Computed values

substitutional W on the Cu site at the coincidence-site interface of Al-terminated θ-CuAl₂(001) and O-terminated α-quartz SiO₂(0001), Cu replaced by a solute atom 2.2 Å from the interface, coverage one solute per 1.08 nm², 3 and 5 surface cells matched, relative rotation 15°, SiO₂ strained 3.5% and -0.4% by r2SCAN meta-GGA (remark: not checked against measurements; an idealized interface, with no sites tried inside the SiO2; the partner has distorted) => segregation energy from a substitutional site in bulk CuAl2 (negative if bound) -0.21 eV
Cl substituting Al at the metastable Σ5 (310)[001] symmetrical tilt grain boundary of θ-CuAl₂, solute swapped for an Al atom 0.6 Å from the plane of the boundary, one per 0.91 nm² of boundary area by r2SCAN meta-GGA (remark: not checked against measurements; a lower structure may exist; the solute relaxes over 1 Å off that site) => segregation energy from a substitutional site in bulk CuAl2 (negative if bound) -1.05 eV
Cu substitution for Al at the Al-terminated θ-CuAl₂(001) ∥ N-terminated WC-type TaN(0001) CSL interface, substituting on the most compressed Al site, antisite coverage 1 atom/1.08 nm², coincidence of 3:15 surface cells, twist angle 15°, in-plane strain in TaN of 0.1% and -3.7% by r2SCAN meta-GGA (remark: not checked against measurements; an idealized interface, with no sites tried inside the TaN) => segregation energy from a substitutional site in bulk CuAl2 (negative if bound) 1.18 eV